Crystal & Symmetry & System & Theory & Remark & Result & observed \\
\hline
Cd4Se5Zn & I-4 & - & PET-OMAD-S (machine-learned potential) & - & formation energy per atom -0.58 eV atom⁻¹ & - \\
Cd2Na2SSe2 & C2/m & - & optB86b-vdW & doubtful: it includes the strain energy of another functional's geometry & formation energy per atom -0.81 eV atom⁻¹ & - \\
In2MnS2Se2 & P1 & - & SevenNet-l3i5 (machine-learned potential) & - & arithmetic mean of the Voigt and Reuss shear moduli 13.04 GPa; Young's modulus E in the Hill approximation 33.78 GPa; Poisson's ratio from the Hill-averaged bulk and shear moduli 0.295; longitudinal sound velocity vl (polycrystalline) 3.197 km/s; transverse sound velocity vt of the polycrystalline aggregate 1.723 km/s; Debye temperature from elastic wave velocities 190.0 K & - \\
GeP4RuSn3 & P1 & - & DFT (PBEsol) & - & V/N 20.7 A^3/atom & - \\
NTi3 & Cmmm & - & r2SCAN meta-GGA & - & lowest zone-center optical phonon frequency (negative if imaginary) 175.9 cm^-1; electron-phonon coupling strength λ 0.354; average distance an electron travels between collisions at 300 K 5.159 nm & - \\
Mg4SnSb & P4/mmm & - & MACE-MPA-0 (machine-learned potential) & - & lowest zone-center optical phonon frequency (negative if imaginary) 63.78 cm^-1 & - \\
akimotoite (MgO3Si) & R-3 & - & HSE06+BSE & - & BSE refractive index at 589 nm 1.821 & MgO3Si (clinoenstatite): refractive index 1.654 (at 589 nm, single listed index) \\
CaMo2O5 & P21/m & +3% biaxial strain in the (100) plane & HSE03 & doubtful: the cell isn't fully relaxed & ΔE vs. the undeformed cell 18.04 meV/atom; average in-plane stress (tensile positive) 6.995 GPa & - \\
CrHf2N3 & Immm & +0.75% biaxial strain in the (001) plane & DFT (PBEsol) & - & V/N 10.7 A^3/atom & - \\
CuPt4 & I4/m & -0.8% biaxial strain in the (001) plane & PET-MAD-S 1.6 (machine-learned potential) & - & ΔE vs. the undeformed cell 1.237 meV/atom; average in-plane stress (tensile positive) -1.746 GPa & - \\
TaCuGe & P63/mmc & on the lattice of ZrCuGe & r2SCAN meta-GGA & - & ρ0λ along c 17.41 10⁻¹⁶ Ω m² & - \\
InGa3PSb3 & P3m1 & -1% uniaxial strain along [1-100] & HSE06 hybrid DFT & - & ΔE vs. the undeformed cell 0.677 meV/atom; longitudinal stress in uniaxial tension (+) or compression (−) -0.804 GPa & - \\
CuAl3 & P4/nmm & on the lattice of AgAl3 & r2SCAN meta-GGA & - & mean density of states in a window of roughly ±0.2 eV centred on EF 0.347 states/eV per atom & - \\
Mg2Cd4S3Se3 & Cm & - & DFT (PBEsol) & - & harmonic average of the effective mass of holes over crystal directions 0.557 mₑ; arithmetic mean of the Voigt and Reuss shear moduli 37.67 GPa; Young's modulus E in the Hill approximation 96.21 GPa; Poisson's ratio from the Hill-averaged bulk and shear moduli 0.277; longitudinal sound velocity vl (polycrystalline) 4.646 km/s & - \\
ZnPdCuSn & I-4m2 & - & DFT (PBEsol) & - & elastic modulus C13 101.5 GPa; elastic modulus C33 181.3 GPa; elastic modulus C44 41.97 GPa; orientationally averaged unscreened plasma frequency 5.994 eV; in-plane Drude plasma frequency 6.642 eV; Drude plasma frequency for light polarized along c 4.423 eV & - \\
Ge3Nb2 & I4/mmm & on the lattice of W2Ge3 & HSE06 hybrid DFT & - & calculated energy band gap 0.00 eV & - \\
InN2Sc & R3m & -1.5% biaxial strain in the (0001) plane, other dimensions held & r2SCAN meta-GGA & without LO-TO splitting & top zone-centre optical mode 616 cm^-1 & - \\
Cd2MgS4Zn & P-42m & - & DFT-LDA & - & harmonic average of the effective mass of holes over crystal directions 0.386 mₑ; arithmetic mean of the Voigt and Reuss shear moduli 21.82 GPa; Young's modulus E in the Hill approximation 59.30 GPa; highest zone-center phonon frequency of the computed cell 353.0 cm^-1; enthalpy of mixing ΔH_mix from the P-43m end members Mg3ZnS4 and Cd3ZnS4 -0.638 meV/atom; Poisson's ratio from the Hill-averaged bulk and shear moduli 0.359 & - \\
H4PdSr2 & I4/mmm & - & DFT (PBEsol) & - & Debye temperature from elastic wave velocities 300.9 K & - \\
F4MnRb2 & I4/mmm & - & MACE-MPA-0 (machine-learned potential) & not the ground state & lowest zone-center optical phonon frequency (negative if imaginary) 62.30 cm^-1 & - \\
CdPb2S2Se & P-3m1 & - & DFT (PBEsol) & doubtful & mean high-frequency relative permittivity 15.70; direction-averaged n(0) 3.963 & - \\
Ge2Si3 & Cm & - & HSE06 hybrid DFT & - & calculated energy band gap 1.03 eV & - \\
CdB2O4 & Cccm & +1.6% uniaxial strain along [100] & r2SCAN+D3(BJ)-ATM & - & ΔE vs. the undeformed cell 3.483 meV/atom; longitudinal stress in uniaxial tension (+) or compression (−) 7.500 GPa & - \\
BaSrPb4Te6 & C2/m & - & mTASK & doubtful & harmonic average of the effective mass of holes over crystal directions 0.293 mₑ & - \\